Al2CaSe4(1 0 0) (space group I422), 14.9 Å thick film | SCAN | electron affinity (EA) 3.14 eV
MoV(1 1 0) (space group Fd-3m), 17.2 Å thick film | r2SCAN | average nearest-neighbour interatomic distance 2.616 Å | distance between the top and bottom atomic planes of the slab 15.04 Å | minimum atomic pair distance r_min 2.577 Å
full-Heusler Fe2MnSi, Zn on the Mn site (Zn_Mn), dopant: Zn, 12.5% | WC | density of states within about 0.4 eV of the Fermi energy 0.731 states/eV per atom | spin polarization P close to the Fermi level 74.69 % | total spin magnetic moment of the cell 19 μB | maximum atom-resolved spin moment 2.438 μB
Al4FeMn (space group P4/mmm) | PBEsol | lattice parameter a 2.991 Å | cell parameter along the c axis 8.537 Å